## Al (Fm-3m), randomly placed Nb atoms on Al sites, 5.8 per 100 lattice sites
DFT (PBEsol) results
minimum Nb–Nb nearest-neighbor distance: 2.84 angstrom
closest Nb···Al contact: 2.73 angstrom
minimum Al–Al nearest-neighbor distance: 2.71 angstrom

## clean β2(2×4)-reconstructed GaAs(001), reaction Sb(CH3)3(g) → Sb(CH3)2* + CH3* (dissociative adsorption; Sb(CH3)2 goes to the As atom and CH3 to the Ga atom) at a threefold atom at the trench's edge and the dimer atom that it bears (bare Ga and bare As), 2.55 nm² cell
HSE06-D3(BJ)//r2SCAN+rVV10 results
remark: not checked against measurements
energy of adsorption before reaction, with negative values for bound states: -1.54 eV
E_rxn (product vs. separated reactants): -1.70 eV